First-principles data

Q: What does PBEsol+U give for ε-HFeO2?
A: The magnetic moment per atom is 1.25 Bohr magnetons per atom.

Task: estimate the r2SCAN result for monoclinic Pb8Cd2S5Te5 (Cm, No. 8) (uniaxially strained by -1% along [100]) (remark: doubtful).
Answer: hole effective mass (harmonic mean over directions) 0.500 m₀

Task: estimate the PBE result for Nb4AsP3 (C2) (remark: doubtful).
Answer: electronic DOS in a window of about ±0.2 eV centered on the Fermi energy 0.119 states/eV per atom

Task: estimate the PBE result for L12 scandium trialuminide (-0.75% biaxial strain parallel to (001)) (remark: without LO-TO splitting).
Answer: highest Γ-point phonon frequency 337 cm^-1

Task: estimate the rSCAN result for cubic CuGaCr4S8 (F-43m, No. 216).
Answer: magnetic moment per atom 0.86 Bohr magnetons per atom

Task: estimate the PBEsol result for CaCO3 (Pnma) (-1.6% biaxial strain in the (001) plane) (remark: doubtful: the differences between the cells may be largely numerical noise or rounding).
Answer: electron effective mass 1.30 m₀

Q: What does PBE0@PBE give for trigonal W4Se5Te3 (P3m1, No. 156) (-3.6% biaxial strain parallel to (0001))?
A: The calculated minimum vertical band gap is 2.076 eV.

Q: What does r2SCAN give for Mn6SbFeO12 (Cm)?
A: The maximum site-projected spin moment is 4.110 μB.

Task: estimate the GW (G0W0@PBE) result for rhombohedral FeMg3S8 (R-3, No. 148) (-4.5% biaxial strain parallel to (11-20)).
Answer: calculated band gap 0.98 eV

Q: What does PBE give for hexagonal TiSiO4 (titanium orthosilicate) (P-6m2, No. 187) (uniaxial strain ∥ [11-20]: +1%, transverse dimensions constant)?
A: The strain energy per atom is 0.804 meV per atom and the applied uniaxial stress (σ > 0 for tension) is 1.492 GPa.

Task: estimate the PBE+SOC result for rock-salt BaO (Fm-3m) (at 2 GPa).
Answer: calculated minimum vertical band gap 1.986 eV
In experiments on BaO (NaCl type, Fm-3m) at ambient pressure, the smallest direct gap is 3.98 eV (single crystal, 2 K, direct gap at X point).

Q: What does PBEsol give for MnPt (P4/mmm) (remark: not the ground state)?
A: The bulk elastic modulus is 176 GPa.